[RPBE] Ir diffusion along the Σ5(310)[001] STGB in fcc Rh (remark: the same calculation in r2SCAN missed its lab check): excess energy of Ir on a substitutional site over the most favorable Ir configuration there = 0.00 eV, energy penalty for Ir as an interstitial or interstitialcy relative to its most stable state there = 1.02 eV